{"formula": "thortveitite-type Ca2As2O7", "sg": "C2/m", "case": "(001) surface, ending in half a plane of Ca over 2 O", "xc": "r2SCAN meta-GGA", "outward relaxation of surface Ca atoms relative to the slab center [Å]": -1.36}
{"formula": "dibarium silicide (100)", "sg": "Pnma", "case": "top layer Ba, then Ba and 2 Si", "xc": "r2SCAN meta-GGA", "remark": "The ionisation energy lies outside the usual range, so it may be wrong", "outward relaxation of surface Ba atoms relative to the slab center [Å]": -0.40}
{"formula": "LiLa4CuO8", "sg": "Cmmm", "case": "(110) surface, ending in half a plane of Li over La", "xc": "r2SCAN meta-GGA", "outward relaxation of surface Li atoms relative to the slab center [Å]": -0.32}
{"formula": "PdMg6 (110)", "sg": "Cmcm", "case": "top layer Mg, then 2 Mg", "xc": "r2SCAN meta-GGA", "outward relaxation of surface Mg atoms relative to the slab center [Å]": -0.44}
{"formula": "CoScSi (001)", "sg": "Pnma", "case": "top layer Sc, then Si", "xc": "r2SCAN meta-GGA", "outward relaxation of surface Sc atoms relative to the slab center [Å]": -0.18}
{"formula": "CaIr2O6", "sg": "Pnma", "case": "(010) surface, ending in half a plane of CaO2 over O", "xc": "r2SCAN meta-GGA", "outward relaxation of surface Ca atoms relative to the slab center [Å]": -0.19, "outward relaxation of surface O atoms relative to the slab center [Å]": -0.06}
{"formula": "NaCl-type holmium polonide (100)", "case": "top layer HoPo, then HoPo", "xc": "r2SCAN+rVV10", "outward relaxation of surface Ho atoms relative to the slab center [Å]": -0.17, "outward relaxation of surface Po atoms relative to the slab center [Å]": 0.70}
{"formula": "In4GeSb2Te (110)", "sg": "I-42m", "case": "top layer half a layer of Sb, then In", "xc": "r2SCAN+rVV10", "outward relaxation of surface Sb atoms relative to the slab center [Å]": 0.53}
{"formula": "zircon-type LuVO4", "sg": "I41/amd", "case": "(101) surface, ending in Lu over 2 O", "xc": "r2SCAN meta-GGA", "outward relaxation of surface Lu atoms relative to the slab center [Å]": -0.38}
{"formula": "ZrNb3O6", "sg": "R-3", "case": "(21-34) surface, ending in Zr0.5Nb0.5O2 (out of ZrNb3O6) over Zr0.5Nb2.5O4 (out of ZrNb3O6) and ZrNb3O6", "xc": "r2SCAN meta-GGA", "outward relaxation of surface Nb atoms relative to the slab center [Å]": -0.02, "outward relaxation of surface Zr atoms relative to the slab center [Å]": -0.25}
{"formula": "InCu2Y2 (110)", "sg": "P4/mbm", "case": "top layer half a layer of In, then Y", "xc": "r2SCAN meta-GGA", "outward relaxation of surface In atoms relative to the slab center [Å]": -0.22}
{"formula": "SrZnF4", "sg": "I41/a", "case": "(101) surface, ending in F over Zn", "xc": "r2SCAN meta-GGA", "outward relaxation of surface F atoms relative to the slab center [Å]": -0.16}